r2SCAN+rVV10 predicts that rhombohedral KScS2 [R-3m] has a bulk modulus B_0 of 56 GPa.
RPBE predicts that the (11-20) surface of Hg5Te4S [R3m] (remark: relaxed again to a volume 11% larger than its try's) has a RPBE-calculated hydrogen adsorption energy ΔE_H* of -0.01 eV.
r2SCAN predicts that orthorhombic ZnAlSbTe [Pmn21] has an atomic volume of 29 Å3/atom.
RPA, on RPBE's structures gives the (110) orthorhombic Zr3SiO surface [Cmcm] (sites: 1) a hydrogen adsorption energy in the random phase approximation of -1.34 eV.
r2SCAN gives the (021) surface of BiZn8In7Al8O32 [C2/m] a surface energy per unit area of 1.1 J/m2.
r2SCAN predicts that the (100) monoclinic Y(TeO3)F surface [P21/m] has an ionization energy of 7.0 eV.
r2SCAN predicts that the (100) orthorhombic CuS surface [Cmcm] has an adsorption energy of intact H2O (r²SCAN) of -0.53 eV.
PBEsol gives interstitial N in Ni8Pd3As4 [Fm-3m] a binding energy E_b of one inserted N atom of -2.57 eV, a V(host + one N atom) − V(host) of 11.5 Å³ and a total magnetic moment of the cell with one extra N atom relative to the pristine cell of 0.00 Bohr magnetons.
r2SCAN gives monoclinic TiTa5 [P21/m] a calculated energy gap of 0.0 eV.
r2SCAN gives the F interstitial in orthorhombic La2Sc2O5 [Imma] a V(host + one F atom) − V(host) of 3.9 Å³ and a total magnetic moment of the cell with one extra F atom relative to the pristine cell of 0.00 Bohr magnetons.
r2SCAN gives orthorhombic Na2GeOS2 [Cmc21] an atomic volume of 21 Å3/atom.
r2SCAN+rVV10 gives the (101) surface of MgHgSn2P4 [I-4] (remark: may be polar) a surface energy per unit area of 0.9 J/m2.
r2SCAN+rVV10 predicts that the (101) orthorhombic YNiGa surface [Pnma] (spin polarization neglected) has an electron work function of 3.1 eV.
r2SCAN+rVV10 gives hexagonal Cr12P7 [P-6] a formation energy per atom of -0.4 eV/atom.
r2SCAN gives monoclinic Fe8Ni [C2/m] a maximum magnetic moment on an individual atom of 2.89 Bohr magnetons, a magnetization of 2.48 T, a magnitude of the spin polarization at the Fermi level of 24 % and an E(lowest non-FM order) − E(FM) of 191 meV per magnetic atom.
G0W0 with the Bethe-Salpeter equation (from r2SCAN) predicts that Mg3TeO6 [R3] (remark: estimated for the indirect exciton, with the direct one at 5.41 eV) has a calculated optical bandgap at the G0W0/BSE level of 5.28 eV.
the study of adsorption in HSE06+D4 (starting from r2SCAN+rVV10's structures) gives the (102) tetragonal Ag2ZnSnTe4 surface [I-42m] (slab: large) an adsorption energy E_ads of CO calculated using HSE06 with the D4 dispersion correction of -0.34 eV.
LDA predicts that the (001) orthorhombic Hf3SnN surface [Cmcm] has a surface energy per unit area of 2.1 J/m2.
PBEsol predicts that the (401) surface of ScZr5N4 [C2/m] has a surface energy per unit area of 2.1 J/m2.
r2SCAN gives FeCo3Ge [R-3m] (elements: metals) an energy cost of the most favourable interchange of two atoms of different species of -0.01 eV.
r2SCAN gives a dilute solid solution of phosphorus in Ti5Si2C3 MAX phase a solution energy of P on the C site of 0.21 eV, an E_sol(P_C) at the solubility limit of 1.76 eV and a change in supercell volume on replacing one carbon atom with phosphorus of 10.0 Å³.
HSE06+D3 predicts that CsYCdSe3 [Cmcm] has a formation energy per atom of -1.6 eV/atom.
As measured, La2SiO5 (P21/c) has an optical gap of 4.94 eV (undoped, indirect-allowed Tauc plot, diffuse reflectance). r2SCAN gives monoclinic La2SiO5 a calculated energy gap of 5.1 eV.
r2SCAN+rVV10 gives rhombohedral Fe3CoGa [R-3m] a calculated energy gap of 0.0 eV.